Calculated properties

- Sn<sub>4</sub>PbSTe<sub>4</sub> (I4/mmm, no. 139), Sb<sub>Sn</sub> defect (next to 6 Te), dopant: Sb, 25%: r²SCAN calculated occupied-unoccupied gap 0.000 eV
- AlGa<sub>4</sub>Pt<sub>3</sub>La<sub>2</sub> (P-4m2, no. 115), Ba<sub>La</sub> defect, sublattice concentration 1/8: r²SCAN cell length a 4.323 Å, unit-cell parameter c 10.66 Å, ⟨d<sub>NN</sub>⟩ (dopant site, 16-fold coordination) 3.427 Å, relative change in volume per atom 1.255 %
- CuAl2AsSe2 (I-4m2), (100) surface, 7.9 Å film: vdW-DF2 conduction band minimum below the vacuum level 4.53 eV
- ZnCuPtTa (F-43m, no. 216), Fe<sub>Pt</sub> defect, sublattice concentration 1/8: GGA-PBEsol substitutional energy 1.36 eV
- Al<sub>2</sub>GaAsSb<sub>2</sub> (Cm, no. 8): GGA-PBEsol formation energy -0.19 eV atom⁻¹
- alpha-SnS (Pnma), Cd substituting for Sn, 1 in 16: AM05 calculated maximum gap around the Fermi energy 1.018 eV, calculated occupied-unoccupied gap 1.018 eV [experimental value: undoped SnS (orthorhombic, Pnma): band gap = 1.08 eV]
- Rh<sub>2</sub>WMg (P4/mmm, no. 123), (110)-oriented surface, 10.1 Å thick: LDA γ<sub>surf</sub> 2.38 J/m^2
- Ga<sub>4</sub>ZnIr<sub>3</sub>Ca<sub>2</sub> (P-4m2, no. 115), neutral Ga<sub>Ir</sub> defect (4-fold site), 30-atom supercell, referenced to the pure elements: LDA (remark: doubtful: it includes the strain energy of another functional's geometry) formation enthalpy 0.04 eV
- MoSnPtS<sub>6</sub> (P312, no. 149), sheet, layer count 3: HSE12s (remark: doubtful: the cells may differ in a second way, such as a distortion that only some of them made, so their differences needn't come from the stated change) ionization potential 5.97 eV
- Ga<sub>5</sub>Ti<sub>2</sub> (P4/mbm, no. 127), neutral Ti<sub>Ga</sub> defect (site 1 of 2), Ga-rich limit, 42-atom supercell: r2SCAN+SOC formation enthalpy 2.50 eV
- Ir<sub>8</sub>Mg, (110) film, approx. thickness: 12 Å, orientation: {100} (parent cubic basis), substitution: Pt for outermost Ir: GGA-PBEsol mean distance to the closest neighbouring atom 2.659 Å, height difference Δz between the highest and lowest atoms 9.494 Å, distance from a substituent to the closest unsubstituted atom of the slab 2.653 Å
- Mn<sub>3</sub>Ge (Fm-3m, no. 225): GGA-PBEsol (remark: doubtful) cell volume per atom 11.4 Å3/atom
- PbCd2ZnSe4 (Cm), (010) surface, 10.6 Å film: HSE calculated smallest direct gap 1.825 eV
- GaAl<sub>3</sub>In<sub>2</sub>P<sub>4</sub>As<sub>2</sub> (C2, no. 5): r²SCAN (remark: doubtful) m<sub>e</sub>* 0.32 m_0
- CrSeBr (Pmmn, no. 59): HSE largest atomic spin magnetic moment 3.142 μ_B
- Ag<sub>5</sub>Pd<sub>2</sub> (C2/c, no. 15), (001)-oriented surface, 11.0 Å thick: EAM (force field) γ<sub>surf</sub> 1.31 J/m^2
- CoGaGe (P4/nmm), (100) surface, 3.9 Å film: LDA (remark: doubtful) net magnetic moment μ 0.00 μ_B/atom
- Ge<sub>3</sub>O<sub>4</sub> (Pbam, no. 55): HSE formation energy -1.28 eV atom⁻¹
- β-MoSi<sub>2</sub>: HSE03 calculated band gap E<sub>g</sub> 0.41 eV
- PtCo<sub>4</sub>Ti (F-43m, no. 216), neutral V<sub>Pt</sub> defect, 24-atom supercell, referenced to the pure elements: r2SCAN+rVV10 (remark: doubtful) formation enthalpy 3.30 eV
- RuLa (P6<sub>3</sub>/mmc, no. 194), (11-20)-oriented surface, 7.3 Å thick: rev-vdW-DF2 (remark: doubtful: it includes the strain energy of another functional's geometry) γ<sub>surf</sub> 1.36 J/m^2
- Pd<sub>4</sub>W (I4/m, no. 87): GGA-PBEsol cell volume per atom 14.5 Å3/atom
- YPd2Si (P63/mmc), neutral Pd interstitial, 32-atom cell: r2SCAN+SOC density of states N(E) averaged over approximately E<sub>F</sub> ± 0.4 eV 0.483 states/eV per atom
- Co<sub>3</sub>VZr<sub>2</sub> (R-3m, no. 166): MVS density of states N(E) averaged over approximately E<sub>F</sub> ± 0.4 eV 0.989 states/eV per atom
- HgCu<sub>2</sub>Br<sub>3</sub>I (P1, no. 1), Se<sub>I</sub> defect, sublattice concentration 1/5: WC (remark: doubtful: the moment doesn't fit the electron count, so bands are partly filled on this k-mesh) net magnetic moment of the simulation cell (spin only) 0.530 μ_B, largest atomic spin magnetic moment 0.109 μ_B
- zircon-type CrEuO<sub>4</sub>, (100)-oriented surface, 10.9 Å thick: r²SCAN net magnetic moment μ 1.17 μ_B/atom
- TlHgInBr5Cl (P1): SevenNet-l3i5 (machine-learned potential) Voigt–Reuss–Hill shear modulus 3.97 GPa, VRH Young's modulus 10.49 GPa, Γ-point frequency of the computational cell's topmost phonon branch 249.5 cm^-1, polycrystalline Poisson's ratio ν (Hill average) 0.320, polycrystalline longitudinal sound velocity 1.770 km s⁻¹, v<sub>t</sub> (polycrystal) 0.911 km s⁻¹
- Ag<sub>6</sub>CaSr<sub>2</sub> (P6/mmm, no. 191), (10-10)-oriented surface, 7.1 Å thick: AM05 (remark: doubtful: it includes the strain energy of another functional's geometry) γ<sub>surf</sub> 0.86 J/m^2
- Zn<sub>2</sub>Ba<sub>2</sub>PAsO (Cm, no. 8): r²SCAN formation energy -1.41 eV atom⁻¹
- W<sub>3</sub>TaSe<sub>7</sub>Te (P3m1, no. 156): rVV10 formation energy -0.43 eV atom⁻¹
- RhNb<sub>15</sub> (Pm-3m, no. 221), Zr<sub>Nb</sub> defect (site 4 of 4), sublattice concentration 1/30: GGA-PBEsol density of states N(E) averaged over approximately E<sub>F</sub> ± 0.4 eV 1.152 states/eV per atom
- Mn<sub>8</sub>Ge (I4/mmm, no. 139): optB88-vdW density of states N(E) averaged over approximately E<sub>F</sub> ± 0.4 eV 1.258 states/eV per atom